PBEsol run on monoclinic Si2GeO6 [C2] finished: highest zone-centre vibration of the computed cell = 1099 cm⁻¹, energy of mixing from SiO2 and GeO2 in the P3221 structure = 10.22 meV/atom
HSEsol run on monoclinic Sn2Sb2Se5 [Cm], (010) slab, 11.8 Å film finished: electron affinity = 3.76 eV
r2SCAN+SOC run on tetragonal Sn3PbSe3S [P4/mmm] finished: volume = 26.9 Å³/atom
r2SCAN run on orthorhombic ordered Ba1.5Sr0.5ZrO4 [Amm2] finished: mean distance from Ba to its nearest neighbour = 2.571 Å